Computed values

DFT (PBEsol) run on Bi2Sb2SeTe5, Cd atom occupying a Sb lattice site (next to 1 Se and 5 Te) in a sheet, substituted fraction x = 1/4 finished: unit-cell edge length a = 4.225 Å, unit-cell edge length b = 7.323 Å, geometric thickness (center to center of the outermost atoms) = 7.440 Å, avg. dopant–NN distance (6 neighbors) = 3.042 Å, areal strain based on area per atom = -0.819 %
r2SCAN meta-GGA run on Sr2HfRuO6 [I4/m] (remark: doubtful: it includes the strain energy of another functional's geometry) finished: formation enthalpy = -2.84 eV/atom